Calculated properties

## Bi2Cu2AgNi3 in No. 25
LDA results
remark: doubtful: it includes the strain energy of another functional's geometry
E_f: 0.2 eV per atom

## SnSiO4 in No. 51
SevenNet-0 (machine-learned potential) results
E_f: -2.0 eV per atom